Calculated properties

GGA-PBEsol predicts that randomly placed S atoms on Al sites in Al [Fm-3m] (5.8 per 100 lattice sites) (remark: many defects may have changed form on relaxing) has a typical dNN(S–S) of 3.28 Å, a typical nearest-neighbor distance from S to Al of 2.36 Å and a typical dNN(Al–Al) of 2.78 Å.
HSE06+D3(BJ) predicts that substitutional W on the Hf site near the interface of amorphous HfO₂ on monolayer WSe₂ (2.7 Å into the amorphous HfO2 from interface 1, at a site bonded to 7 O) (remark: one site in one model) has a total spin magnetic moment (q = +2) of 0.00 Bohr magnetons, a length of the shortest bond formed by the W atom, with O, charge state +2 of 1.785 Å and an IAO atomic charge of W for the defect in charge state +2 of 2.04 e.
r2SCAN on HSE06 geometries predicts that the zirconium–strontium complex (ZrHf–SrHf) in baddeleyite-type HfO₂ (charge -1, spin 1/2, about C1 symmetry, nucleus: Hf with 7 O at 2.04 to 2.21 Å, 3.09 Å from the atom with the most spin) has a spin-up minus spin-down electron count in the atom's Voronoi cell of -0.004 electrons.
rev-vdW-DF2 gives the band of the torsion of CH3 bonded to C (2 modes per cell) at the reacting site after the step Si-H* + Mo(NtBu)2(NMe2)2 → Si-Mo(NtBu)2(NMe2)* + HNMe2 on (2×1)-reconstructed Si(100) surface with each dimer atom capped by a single H (1.2 nm² cell) (remark: the product may have lower forms) an ω_harm (intensity-weighted mean) of 285 cm-1.
RPBE//rev-vdW-DF2 predicts that the reaction AlH(CH₃)₂* → AlH(CH₃)* + CH₃* on the Al/Sc termination of Al₃Sc(111) precovered by N(CH₃)₂ at 4.3 per nm² (1.16 nm² cell) (remark: the barrier may be far too high, as the path may not begin at the reactant's lowest pose; the surface itself rearranges; it binds differently on the clean surface) has an ETS(covered) − ETS(clean), both relative to the gas phase of 1.86 eV.
GGA-PBEsol gives a 4-atom Cu cluster on bare InP(110) (lowest form found, unreacted with the surface) (remark: the same calculation in r2SCAN+rVV10 missed its lab check; an atom lies within the surface; includes a change of depth between the clusters; rests on an intact structure that is metastable against reacting with the surface) an energy to split into supported clusters of 2 and 2 atoms of 0.54 eV.
transition-state theory with Eckart tunneling on CCSD(T)//ωB97X-D3(BJ) gives the gas-phase reaction of ScBr₃ with CH₃C(O)OH to form Sc(CH₃C(O)O)Br₂ by proton transfer and HBr elimination (remark: the same calculation in ωB97M-V missed its lab check on rates; in ωB97M-V at 300 °C it's limited by collisions, so only an upper bound; overstated, as the saddle lies below the reactants; its basis overbinds saddles with such heavy atoms, so the barrier is probably too low) a log10(k∞/cm³ molecule⁻¹ s⁻¹) at 100 °C of -9.5, a log10(k∞/cm³ molecule⁻¹ s⁻¹) at 200 °C of -9.5, a log10(k∞/cm³ molecule⁻¹ s⁻¹) at 300 °C of -9.4 and a log10(k∞/cm³ molecule⁻¹ s⁻¹) at 400 °C of -9.4.
r2SCAN+rVV10 predicts that PH₃ adsorbed on zb-ZnS(110) with one H₂S per top-layer Zn, 1/3 dissociated into SH and H (coverage 0.82 per nm², intact) has a nearest nonbonded approach of adsorbate P to surface S of 3.54 Å and a maximum change in P–H bond length upon adsorption of -0.006 Å.
binary-encounter-Bethe (BEB) theory on G0W0 levels//ωB97X-D3(BJ) gives gaseous InMe(NEt2) (name: (diethylamido)(methyl)indium) (remark: not checked against measurements) a 8 eV total electron ionisation (EI) cross-section of 0.184 Å², a 10 eV total electron ionisation (EI) cross-section of 0.966 Å², a 12 eV total electron ionisation (EI) cross-section of 1.90 Å², a 15 eV total electron ionisation (EI) cross-section of 4.33 Å², a 20 eV total electron ionisation (EI) cross-section of 9.30 Å² and a 30 eV total electron ionisation (EI) cross-section of 16.3 Å².
PBE0-D3(BJ)/SMD//B3LYP-D4 predicts that the aqueous cleavage of the Si-O bond of SiF3-OTi(OH)3 (a cluster model of a silicate of Ti) by H3PO4 (3 further explicit waters, etchant at 1 mol/L, associative path) (remark: this method missed its lab check; includes the metal's uptake of water; the metal may hold too few waters; forms with a further bridge, which can be much lower, were left out) has a Gibbs free energy of the reactant complex relative to the separated reactants at 25 °C of 4.8 kJ mol⁻¹, a Gibbs free energy change at 25 °C from the separated reactants to transition state 1 (Si-O bond-forming step) of 24.4 kJ mol⁻¹, a Gibbs free energy of the first intermediate (adduct) relative to the separated reactants at 25 °C of -2.7 kJ mol⁻¹, a free energy of the second transition state (2 hydrogen transfers) with respect to the isolated reactants at 25 °C of 36.6 kJ mol⁻¹, a Gibbs free energy of the second intermediate (adduct) relative to the separated reactants at 25 °C of 23.2 kJ mol⁻¹ and a Gibbs energy ΔG of the post-reactive complex relative to the reactants at infinite separation (25 °C) of 25.4 kJ mol⁻¹.
r2SCAN ΔSCF on r2SCAN+rVV10 geometries predicts that a surface Zr atom (bonded to 6 O, and to O of the adsorbate; 1.3 Å below the adsorbate-free surface's top heavy atom) beside intact adsorbed EtCOOH on bare monoclinic ZrO2(-111) (coverage 0.75 per nm²) (remark: its lab check passed, but had no case like this; its calibration, in a metal, may not carry over; at best metastable, as a reacted form is lower; a bond of the surface opens; less sure for a transition metal in a compound) has a Zr 3d5/2 core-level binding energy (CLBE, from the surface's pre-adsorption vacuum level, aligned to one measured peak) of 186.82 eV.
rev-vdW-DF2 gives the band of the bend of OH bonded to Hf and Si (mixed with the torsion of OH bonded to B; the lower in wavenumber of 2 such; one mode per cell) at the reacting site after the step B-O-H* + Hf(NMe2)4 → B-O-Hf(NMe2)3* + HNMe2 (earlier: BCl3 binds at O-H and loses Cl as HCl, then H2O replaces the grafted group's Cl with OH, releasing HCl (twice)) on OH-terminated α-cristobalite SiO₂(101) with 4.9 single Si-OH groups per nm² (1.6 nm² cell) (remark: such values missed their lab check in r2SCAN+rVV10; the product may have lower forms; less sure, as it couples to atoms that were held) a band position (harmonic approximation) of 507 cm-1.
r2SCAN meta-GGA predicts that SiC [F4̄3m, cubic] (under a constant hydrostatic tension of 2 GPa, in tension along [100], other stresses relaxed, stress and strain counted from the hydrostatic state) (remark: on a coarse k-mesh that may miss the band edges) has a bandgap at the r2SCAN peak stress of 0.00 eV.
DD-r2SCAN gives Ta on Hf's site next to interstitial H in HfZrO4 [Pc] (net spin 0 μB at charge +2 and 1 μB at charge +1) (remark: one charge is never the lowest (negative U); the pair isn't bound at some charges; from an extrapolated curve; such barriers missed their lab check, and real ones can be far lower) a classical thermal barrier for electron capture from the 1D configuration-coordinate model, starting charge state +2 of 0.12 eV.
RPBE on rescaled r2SCAN geometries predicts that an argon interstitial defect (Arᵢ) in WN [Pm3̄m, cubic] (Ar takes a site of N and pushes that atom out, under 1 bar of Ar, if no compound forms) (remark: not checked against measurements; the lowest interstitial has a host atom off its site, which may take a high barrier to reach; in the undisturbed crystal it would dissolve less, bind to vacancies much more strongly and perhaps move faster; the small cell strains the interstitial, raising its energy) has a common logarithm of the equilibrium Ar-to-host atom ratio in solid solution at 100 °C of -136.7, a common logarithm of the equilibrium Ar-to-host atom ratio in solid solution at 400 °C of -78.5 and a common logarithm of the equilibrium Ar-to-host atom ratio in solid solution at 800 °C of -51.5.
HSE06 on r2SCAN geometries predicts that an O atom (bonded to 1 In and 3 Zn; 3.81 Å from the defect) at interstitial H (charge +1; as a hydroxyl; nearest metals In at 2.5 Å, Zn at 2.5 Å, Zn at 2.6 Å, Zn at 2.8 Å and Zn at 2.8 Å) in a-In-Zn-O (cation ratio In:Zn = 1:5) (remark: such values missed their lab check; a learned potential made the glass; includes a lasting rearrangement of the glass) has an electric quadrupole coupling constant C_Q of the O-17 nucleus of 1.96 MHz.
RPBE//r2SCAN+rVV10 predicts that the ligand transfer F* + SiHCl(CH3)2 → Cl* + SiHF(CH3)2, which hands Cl to a top Ga atom (originally bonded to 5 F) on GaF₃ in amorphous form (1.39 nm² cell) (remark: not checked against measurements; one site of one small amorphous model) has an adsorption energy of the unreacted molecule (negative = exothermic) of 0.08 eV, a net reaction energy including product desorption, relative to the separated reactants of -0.66 eV, a ΔE from separated reactants to adsorbed products, prior to desorption of -0.23 eV and a desorption energy of the gaseous reaction product of -0.43 eV.
r2SCAN meta-GGA predicts that an ordered alloy with Nb on 1 of 16 W sites in W [Im-3m] (neutral W15Nb cell of symmetry Pm-3m, in tension along [100], other stresses relaxed) has a true tensile stress σ at ε = 1% of 4.39 GPa, a true tensile stress σ at ε = 2.5% of 10.4 GPa, a true tensile stress σ at ε = 5% of 18.6 GPa, a true tensile stress σ at ε = 7.5% of 24.9 GPa, a true tensile stress σ at ε = 10% of 29.3 GPa and a true tensile stress σ at ε = 12.5% of 31.4 GPa.
r2SCAN meta-GGA gives substitutional platinum on the tin site (PtSn) in inverse spinel Zn₂SnO₄ [P4₁22, tetragonal] a nearest-neighbour Pt–O distance, charge state +1 of 1.98 Å, a platinum displacement from the lattice site in the +1 charge state of 0.06 Å, a nearest-neighbour Pt–O distance, charge state 0 of 2.02 Å and a platinum displacement from the lattice site in the 0 charge state of 0.06 Å.
r2SCAN+rVV10 predicts that restructured hydroxylated hexagonal La₂O₃(0001) carrying OH, following ligand exchange of 10.0 OH nm⁻² for Br (1.20 nm² cell) (remark: a rebuilt layer, which a real surface needn't reach) has a Bader charge state (average net charge) of newly added Br attached to 3 La of -0.76 e and a mean Br-La bond length for added Br bonded to 3 La of 3.218 Å.
a mean-field microkinetic model on RPBE//rev-vdW-DF2 (worse than guessing on published processes) gives the Ru(DMPD)2/HCOOH thermal ALD process for Ru on Ru(101̄5) (doses: 10 Pa for 2 s then 100 Pa for 10 s, with 5 s purges, dmpd: 2,4-dimethylpentadienyl) (remark: this model missed its lab check; every site acts as a step edge in the model; the precursor already loosens a ligand as it lands; the model has no sink for the precursor's carbon, so any that stays limits growth; self-limited growth) a net growth per cycle of ruthenium at a deposition temperature of 400 °C of 1.5 atoms/nm².
r2SCAN molecular dynamics predicts that the recoil ejection of TiF from the surface of TiN(100), initially bare, with N swapped for 3 F at 1.4 nm⁻² (kick along the outward normal to the group TiF as a whole, which has 4 Ti-N and 1 Ti-F bonds to the surface and whose Ti lies 1.79 Å below the highest atom, 0.71 nm² cell at 0 K, one trajectory after a recoil of 8.397 eV) has a kinetic energy of TiF along the surface normal at t = 120.68 fs of 0.98 eV and a kinetic energy of TiF along the surface normal at t = 151.56 fs of 0.79 eV.
r2SCAN on HSE06 geometries gives substitutional palladium on the magnesium site (PdMg) in MgO (charge +1, spin 1/2, about D4h symmetry, nucleus: O with 1 Pd at 2.05 Å and 5 Mg at 2.12 to 2.19 Å, 2.05 Å from the atom with the most spin, mean of 4 alike) a ¹⁷O quadrupole coupling constant of -5.90 MHz and a spin-up minus spin-down electron count in the atom's Voronoi cell of 0.015 electrons.
ωB97M-V//r2SCAN+rVV10 gives the etch reaction SrF2(s) + 2 NH3(g) → SrF2(NH3)2(g) of SrF₂(s) [Fm-3m] (remark: only r2SCAN+rVV10 has a lab check's verdict) an overall reaction energy per removed atom of 2.96 eV.